Computed values

## amorphous InGaZnO4, one H2 molecule, at one cell's bottleneck, in a ring of 3 Ga, 1 In and 4 O atoms, centred 1.88 Å from the nearest atom of the undisturbed glass, closest contact H to O 1.95 Å
r2SCAN+rVV10 results
remark: a learned potential made the glass; for the intact gas, which may also react with the glass
length of the hop over the barrier: 4.4 Å
largest net move of an atom of the glass in the hop over the barrier: 0.3 Å
barrier of that single hop from its shallower side (at coarser settings): 0.79 eV
barrier of that single hop from its deeper side (at coarser settings): 1.75 eV

## ZrCl4 on trimethylsilylated α-cristobalite SiO2(101) (2.4 OSiMe3 and 2.4 OH per nm²), coverage 0.61 per nm², intact
r2SCAN+rVV10 results
remark: distant slab atoms move, so it may depend on the cell's size; one of several forms of this termination
deformation energy of the surface: 0.53 eV
deformation energy of the adsorbate: 0.60 eV
interaction energy of the deformed adsorbate and surface: -2.12 eV
nonlocal dispersion term of the adsorption energy: -0.68 eV
zero-point energy change on adsorption: 0.03 eV
highest harmonic wavenumber of the adsorbate: 410 cm-1